1. MnO3Si [R-3], (0001) in-plane biaxial strain of +1.6%, no out-of-plane cell relaxation: MACE-MPA-0 (machine-learned potential) softest optical mode frequency at q = 0 (negative if unstable) 156.7 cm-1
2. YTi2Mn3 [P4/mmm], on the lattice of YTi2Ru3: PET-OMat-S (machine-learned potential) softest optical mode frequency at q = 0 (negative if unstable) 82.02 cm-1
3. Al2Ge2Y [P-3m1]: DFT (PBEsol) softest optical mode frequency at q = 0 (negative if unstable) 110.8 cm-1
4. CLu2N2O2 [P63/mmc]: r2SCAN meta-GGA softest optical mode frequency at q = 0 (negative if unstable) -39.74 cm-1
5. MgNbTi2 [P4/mmm]: SOGGA11 softest optical mode frequency at q = 0 (negative if unstable) 141.2 cm-1
6. AsLuO8PY [I-4m2]: r2SCAN meta-GGA softest optical mode frequency at q = 0 (negative if unstable) 103.9 cm-1, mean clamped-ion dielectric constant 3.262, long-wavelength index of refraction (isotropic average) 1.806, extraordinary minus ordinary refractive index 0.102
7. CdPb2Se4Sn [R3m], +1.6% [0001] uniaxial strain, lateral dimensions fixed: DFT (PBEsol) softest optical mode frequency at q = 0 (negative if unstable) 42.11 cm-1
8. AlCoGe [P4/nmm]: DFT (PBEsol) softest optical mode frequency at q = 0 (negative if unstable) 140.3 cm-1
9. S3Sc2 [R-3]: DFT (PBEsol) softest optical mode frequency at q = 0 (negative if unstable) 124.0 cm-1, directionally averaged lattice thermal conductivity κ_L at room temperature 5.275 W/(m·K), κ_L perpendicular to c at room temperature 5.856 W/(m·K), c-axis lattice thermal conductivity at room temperature 4.114 W/(m·K), directionally averaged lattice thermal conductivity at room temperature without isotope scattering 5.288 W/(m·K)
10. skippenite (Bi2Se2Te) [R-3m], under an applied pressure of 3 GPa: r2SCAN+D3(BJ) softest optical mode frequency at q = 0 (negative if unstable) 47.71 cm-1, directionally averaged lattice thermal conductivity κ_L at room temperature 2.769 W/(m·K), κ_L perpendicular to c at room temperature 3.078 W/(m·K), c-axis lattice thermal conductivity at room temperature 2.150 W/(m·K), directionally averaged lattice thermal conductivity at room temperature without isotope scattering 2.788 W/(m·K) [measured: Bi2Se2Te (R-3m): thermal conductivity 1.45 W/(m K) (total, n-type), thermal conductivity 1.45 W/(m K) (n-type)]
11. Br2F2PdRb2 [Pmm2]: r2SCAN meta-GGA softest optical mode frequency at q = 0 (negative if unstable) 50.61 cm-1, mean clamped-ion dielectric constant 2.723, long-wavelength index of refraction (isotropic average) 1.650
12. Pb5S5SeSn [P3m1], ε_biax = +1.2% in the (0001) plane: PET-MAD-S 1.6 (machine-learned potential) softest optical mode frequency at q = 0 (negative if unstable) 18.14 cm-1